DFT results

| formula | space group | theory | remark | energy of mixing ΔE$_{mix}$ (reference states: Cd$_{3}$SSe$_{2}$ and Hg$_{3}$SSe$_{2}$, both in space group Cc) [meV per atom] |
|---|---|---|---|---|
| Cd$_{3}$Hg$_{3}$S$_{2}$Se$_{4}$ | P1 | BLYP | doubtful: it includes the strain energy of another functional's geometry | 2.184 |